First-principles data

Q: What does PBE give for orthorhombic CsCdF2I (Pmmm) ((001) in-plane biaxial strain of -1%)?
A: The computed smallest direct gap is 2.264 eV.